DFT results

transition-state theory on r2SCAN+rVV10 predicts that HfCl4 adsorbed on a full inhibitor layer of trimethylamine (bound by NMe3 → C3H8N* + ½ H2; 3.4 per nm²) on bare W(110) slab (1.48 nm² periodic slab, gas held at 10 Pa) (remark: not checked against measurements; it binds more strongly between the inhibitors; rates may be too high at low temperature; with estimated vibrations) has a log10 of the equilibrium fractional coverage by the intact molecule at 250 °C, ignoring reactions of -8.5. transition-state theory on rev-vdW-DF2//r2SCAN+rVV10 gives H2 adsorbed on a full inhibitor layer of ethanol (bound by EtOH + OH* → C2H5O* + H2O; 5.4 per nm²) on amorphous Al$_2$O$_3$ with 7.2 OH/nm² (1.11 nm² periodic slab, gas held at 10 Pa) (remark: r2SCAN+rVV10 missed its lab check on layers' densities and losses; one patch of a glass that a learned potential made; the reference surface relaxed to a lower form; the slab has a lower form) a log10 of the equilibrium fractional coverage by the intact molecule at 250 °C, ignoring reactions of -9.2. transition-state theory on rev-vdW-DF2//r2SCAN+rVV10 gives tricarbonyl(trimethylenemethane)ruthenium adsorbed on a full inhibitor layer of 2,2,6,6-tetramethyl-3,5-heptanedione (enol) (bound by Hthd → C11H19O2* + ½ H2; 1.3 per nm²) on bare Cu(111) (1.48 nm² cell, gas at 10 Pa) (remark: not checked against measurements; the inhibitors move aside, over an unknown barrier; with estimated vibrations) a log10 of the equilibrium fractional coverage by the intact molecule at 250 °C, ignoring reactions of -12.4. transition-state theory on optB88-vdW//r2SCAN+rVV10 gives hexanethiol adsorbed on amorphous HfO$_2$ with 6.7 OH/nm² (1.19 nm² periodic slab, gas held at 10 Pa) (remark: not checked against measurements; one patch of a glass that a learned potential made) a log10 of the equilibrium fractional coverage by the intact molecule at 250 °C, ignoring reactions of -1.7. transition-state theory on rev-vdW-DF2//r2SCAN+rVV10 gives tetrakis(dimethylamido)hafnium adsorbed on a full inhibitor layer of acetylacetone (enol) (bound by Hacac + OH* → C5H7O2* + H2O; 2.8 per nm²) on wz-CoO(0001) with 5.7 bridging OH nm⁻², as a model of the native oxide on cobalt (1.40 nm² periodic slab, gas held at 10 Pa) (remark: not checked against measurements; this method nearly closes the oxide's gap; with estimated vibrations) a log10 of the equilibrium fractional coverage by the intact molecule at 250 °C, ignoring reactions of -10.0. transition-state theory on r2SCAN+rVV10 gives HfI4 adsorbed on amorphous MoO$_3$ with 4.1 OH/nm² (model of the native oxide on Mo) (1.46 nm² periodic slab, gas held at 10 Pa) (remark: not checked against measurements; includes a rearrangement of the surface; one patch of a glass that a learned potential made) a log10 of the equilibrium fractional coverage by the intact molecule at 250 °C, ignoring reactions of -0.3. transition-state theory on rev-vdW-DF2//r2SCAN+rVV10 predicts that tetrakis(dimethylamido)hafnium adsorbed on a full inhibitor layer of benzotriazole (bound by benzotriazole + OH* → C6H4N3* + H2O; 2.1 per nm²), less one molecule per cell, on amorphous SiO$_2$ with 4.1 OH/nm² (1.45 nm² periodic slab, gas held at 10 Pa) (remark: not checked against measurements; one patch of a glass that a learned potential made; the reference layer relaxed to a lower form; the slab has a lower form; with estimated vibrations) has a log10 of the equilibrium fractional coverage by the intact molecule at 250 °C, ignoring reactions of -10.2. transition-state theory on r2SCAN+rVV10 gives H2O adsorbed on a full inhibitor layer of butylamine (bound by BuNH2 → C4H10N* + ½ H2; 2.5 per nm²) on bare Ru(0001) (1.57 nm² cell, gas at 10 Pa) (remark: this method missed its lab check on layers' densities and losses) a log10 of the equilibrium fractional coverage by the intact molecule at 250 °C, ignoring reactions of -4.8. transition-state theory on r2SCAN+rVV10 predicts that tetrakis(dimethylamido)hafnium adsorbed on a full inhibitor layer of butanethiol (bound by BuSH + OH* → C4H9S* + H2O; 3.1 per nm²) on amorphous Ta$_2$O$_5$ with 4.7 OH/nm² (1.27 nm² periodic slab, gas held at 10 Pa) (remark: not checked against measurements; one patch of a glass that a learned potential made; the slab has a lower form; with estimated vibrations) has a log10 of the equilibrium fractional coverage by the intact molecule at 250 °C, ignoring reactions of -7.3. transition-state theory on rev-vdW-DF2//r2SCAN+rVV10 predicts that SnCl4 adsorbed on bare Si(100), with buckled dimers (p(2×2)) (1.18 nm² cell, gas at 10 Pa) (remark: this method missed its lab check on desorption; a lower, reacted state exists) has a log10 of the equilibrium fractional coverage by the intact molecule at 250 °C, ignoring reactions of -6.9. transition-state theory on rev-vdW-DF2//r2SCAN+rVV10 gives (dimethylamino)trimethylsilane adsorbed on native copper oxide modeled as Cu$_2$O(100) with 5.6 bridging OH nm⁻² (1.43 nm² periodic slab, gas held at 10 Pa) (remark: not checked against measurements) a log10 of the equilibrium fractional coverage by the intact molecule at 250 °C, ignoring reactions of -6.2. transition-state theory on r2SCAN+rVV10 gives bis(ethylcyclopentadienyl)ruthenium adsorbed on a full inhibitor layer of N,N-dimethylaniline (bound by PhNMe2 → C8H10N* + ½ H2; 2.2 per nm²) on bare TiN(100) (1.78 nm² cell, gas at 10 Pa) (remark: not checked against measurements; its electronic state is in doubt; with estimated vibrations) a log10 of the equilibrium fractional coverage by the intact molecule at 250 °C, ignoring reactions of -7.5.